Computed values

Cl₂HLuO (#2) / r2SCAN+D4 / net moment 0.00 μB/atom
Si2O3F2 (I213) / DFT (PBE) / net moment 0.00 μB/atom